Simulation summary

According to GGA-PBEsol, TaNbAsP in #44 (biaxially strained by -0.75% in the (001) plane) (remark: doubtful: the average over energy may be far from the value at the Fermi level itself, and can even change the other way) has a density of states within about 0.2 eV of the Fermi level of 0.163 states/eV per atom.
At the LAK level, BaLaSn$_2$O$_6$ in #155 shows a density of states within about 0.2 eV of the Fermi level of 0.101 states/eV per atom.
At the GGA-PBEsol level, trisodium antimonide (Na$_3$Sb) in #25 (at 1 GPa) (remark: doubtful) shows a density of states within about 0.2 eV of the Fermi level of 0.208 states/eV per atom and a mean Fermi velocity of 7.055 10⁵ m/s.
According to GGA-PBEsol, AlCu in #187 (uniaxially strained by +1% along [1$\bar{1}$00]) has a density of states within about 0.2 eV of the Fermi level of 0.247 states/eV per atom, a mean Fermi velocity of 8.249 10⁵ m/s, an energy relative to the unstrained cell of 0.168 meV/atom and a uniaxial stress, positive in tension of 0.821 GPa.
At the r2SCAN meta-GGA level, Mg2YCAs in P4mm (on the lattice of Mg2YCP) shows a density of states within about 0.2 eV of the Fermi level of 0.044 states/eV per atom.
According to DFT-LDA, Hf$_3$V$_2$N$_5$ in #166 (biaxially strained by +1% in the (0001) plane) has a density of states within about 0.2 eV of the Fermi level of 0.501 states/eV per atom.
According to GGA-PBE, ZrTi$_2$N$_3$ in #71 (uniaxially strained by -1% along [010]) has a density of states within about 0.2 eV of the Fermi level of 0.421 states/eV per atom, an energy relative to the unstrained cell of 1.710 meV/atom and a uniaxial stress, positive in tension of -5.022 GPa.
At the GGA-PBEsol level, MoVN$_2$ in #25 (with the lattice vectors of NbVN$_2$) shows a density of states within about 0.2 eV of the Fermi level of 0.494 states/eV per atom and a mean Fermi velocity of 3.658 10⁵ m/s.
At the GGA-PBEsol level, an atomically thin sheet of ZrSnSe$_4$ shows a density of states within about 0.2 eV of the Fermi level of 0.201 states/eV per atom.
According to r²SCAN+SOC, Hf$_3$Zr in #25 (at 2 GPa) has a density of states within about 0.2 eV of the Fermi level of 0.686 states/eV per atom and a mean Fermi velocity of 3.766 10⁵ m/s.
According to DFT-LDA, MnNi$_2$SnS$_6$ in #8 (biaxially strained by -1.5% in the (001) plane) has a density of states within about 0.2 eV of the Fermi level of 0.568 states/eV per atom.
According to r2SCAN meta-GGA, In$_3$GaP$_4$ in #65 has a density of states within about 0.2 eV of the Fermi level of 0.494 states/eV per atom.
At the LAK level, In$_4$NPAs$_2$ in #160 (uniaxially strained by -4.5% along [0001]) shows a density of states within about 0.2 eV of the Fermi level of 0.046 states/eV per atom.
According to TPSS, MoNbTe4 in P-6m2 has a density of states within about 0.2 eV of the Fermi level of 0.570 states/eV per atom.
According to r2SCAN meta-GGA, Hf$_2$NbO$_6$ in #164 (biaxially strained by +1.5% in the (0001) plane) has a density of states within about 0.2 eV of the Fermi level of 0.724 states/eV per atom and a mean in-plane stress, positive in tension of 4.253 GPa.
At the PBE+D3(BJ) level, VPtSe2Te2 in P2/m shows a density of states within about 0.2 eV of the Fermi level of 0.568 states/eV per atom, a spin polarisation near the Fermi level of 41.98 % and a largest spin moment on one atom of 1.526 μB.